Computed values

Q: What does PBEsol on HSE06 geometries give for the (Y_Hf–N_O) defect complex in baddeleyite-type HfO2 (charge -1, spin 1/2, on the O site with 4 Hf at a mean 2.20 Å, about C1 symmetry, nucleus: Hf with 6 O at 2.04 to 2.30 Å and 1 N at 2.15 Å, 2.15 Å from the atom with the most spin) (remark: this charge is never the stable one; the isotropic part lacks core polarization)?
A: The isotropic hyperfine coupling constant of ¹⁷⁷Hf is -14.8 MHz and the ¹⁷⁷Hf anisotropic hyperfine parameter b (A∥ = a + 2b) is 0.82 MHz.